DFT results

Within r²SCAN, orthorhombic BiY6S4 in Cmcm is found to have a width of hyperbolic range of 0.00 eV and a mean interband ε2 from 800 to 2500 nm of 36.